First-principles data

- HZO (HfZrO4) in No. 7, nearest-neighbor Al_Zr–F_O pair, polar orthorhombic phase, Hf and Zr in alternate (001) planes, charge -1, spin 1/2, on the O site with 1 Hf and 2 Zr at a mean 2.11 Å, about C1 symmetry, nucleus: Zr with 6 O at 2.08 to 2.44 Å and 1 F at 2.47 Å, with the most spin: hybrid DFT (HSE06) (remark: hardly checked against measurements for such a metal; much of the isotropic part may be the PAW potential's error; the isotropic part is numerically unsure by about 3 MHz; the orbital term is left out, and may be large; the isotropic part lacks core polarization) A(⁹¹Zr) principal value (smallest in magnitude) 34.6 MHz, ⁹¹Zr principal hyperfine coupling constant of intermediate magnitude 68.3 MHz, ⁹¹Zr hyperfine interaction tensor eigenvalue of greatest magnitude 80.6 MHz
- m-zirconium dioxide, nearest-neighbor Y_Zr–V_O pair, charge 0, spin 1/2, on the O site with 3 Zr at a mean 2.09 Å, about C1 symmetry, nucleus: Zr with 6 O at 2.04 to 2.26 Å, with the most spin: hybrid DFT (HSE06) (remark: hardly checked against measurements for such a metal; much of the isotropic part may be the PAW potential's error; the isotropic part is numerically unsure by about 3 MHz; the orbital term is left out, and may be large; the isotropic part lacks core polarization) A(⁹¹Zr) principal value (smallest in magnitude) -67.4 MHz, ⁹¹Zr principal hyperfine coupling constant of intermediate magnitude -76.4 MHz, ⁹¹Zr hyperfine interaction tensor eigenvalue of greatest magnitude -117 MHz